Simulation summary

NbZr3N4 (Cmmm) by DFT-PBE -> formation energy -1.57 eV/atom